First-principles data

BaMgP (P4/nmm) | r2SCAN+rVV10 | (ρλ)_max (worst transport axis) 67.3 ×10⁻¹⁶ Ω m²
Ba₄Pd₂Zn₃ (C2/m) | DFT-r2SCAN | (ρλ)_max (worst transport axis) 59.1 ×10⁻¹⁶ Ω m²